dissociation step AlH(CH3)2(ad) → AlH(CH3)(ad) + CH3(ad) on Al/Rh-terminated RhAl(110) precovered with 15.8 × 10¹⁴ Rh atoms/cm², 1.01 nm² of surface per periodic cell by rev-vdW-DF2 (remark: this method missed its lab check on clean surfaces' barriers; a bond is so stretched that an adsorbate may be little more than its pieces; a pose with a barely broken bond is lower; an adsorbed state may be short-lived; the barrier may be far too high, as the top wasn't joined to the reactant; no saddle, as the path falls straight to the products) → maximum energy along the proposed path relative to the separately adsorbed products 0.73 eV
the reaction SiHCl3* → SiHCl2* + Cl* on Si-terminated tetragonal MoSi2(112) precovered with 19.4 Mo per nm², 1.24 nm² cell by optB88-vdW//rev-vdW-DF2 (remark: the same calculation in rev-vdW-DF2 missed its lab check on clean surfaces' barriers; the surface itself rearranges; the layer rearranges into a lower form than its reference; a pose with a barely broken bond is lower; an adsorbed state may be short-lived; no saddle was found on the path; further bonds break past the saddle) → maximum energy along the proposed path relative to the separately adsorbed products 3.53 eV
reaction AlH(CH3)2* → AlH(CH3)* + CH3* on Al-terminated γ-TiAl(110) precovered with 7.3 I per nm², 1.37 nm² of surface per periodic cell by rev-vdW-DF2 (remark: this method missed its lab check on clean surfaces' barriers; the surface itself rearranges; an adsorbed state may be short-lived; the layer rearranges into a lower form than its reference; the layer has a lower arrangement that the search missed; the barrier may be too high, as the path starts above the reactants' lowest state; counts from the reactant's rearranged layer; the top may be too high, as its layer is in a higher form than the reactant's; the search may have missed a lower arrangement of the layer; may include a further rebuilding of the surface; no saddle was found on the path) → maximum energy along the proposed path relative to the separately adsorbed products 1.11 eV